Crystal	Space group	Case	Theory	Remark	ΔH$_{f}$ [eV per atom]
TiVMnRu	P4mm	-	PET-OMat-S (machine-learned potential)	-	-0.44
SnPbS2	R-3m	-	PBEsol	-	-0.50
VTaO$_{5}$	I4mm	-	LAK	doubtful: it includes the strain energy of another functional's geometry	-2.67
CaMgPI	R3m	-	AM05	-	-1.11
AgLi$_{2}$F$_{3}$	P$\bar{3}$m1	-	PET-MAD-S 1.6 (machine-learned potential)	-	-2.50
PtZrSe4	-	sheet	r2SCAN	doubtful: it includes the strain energy of another functional's geometry	-0.89
Ge$_{7}$S$_{2}$Se$_{5}$	Immm	-	revTPSS	doubtful: it includes the strain energy of another functional's geometry	-0.24
HgMnNi$_{2}$	Fm$\bar{3}$m	-	PET-OMat-S (machine-learned potential)	-	0.11